compound & symmetry & system & method & remark & result \\
\hline
MgIn2CdCl6 & R3 & - & HSE06 & - & computed E_gap 3.45 eV \\
C22H18N4O6S2 & No. 14 & +1.5% [100] uniaxial strain & r²SCAN+D3(BJ)-ATM & doubtful & hole conductivity effective mass (directional harmonic mean) 4.868 m0 \\
C4MnNO5 & C2/c & - & LDA+U & - & computed lowest direct bandgap 2.361 eV \\
Ca3MgZn2N2Bi2 & No. 6 & - & PBEsol & - & volume 20.8 A^3/atom \\